Computed values

1. rock-salt SnTe (space group Fm-3m): r2SCAN+rVV10 −ε<sub>1</sub>/ε<sub>2</sub> at 350 nm 1.71, reflectance at 350 nm 76 %, variation of reflectance R with polarisation at 350 nm 0 points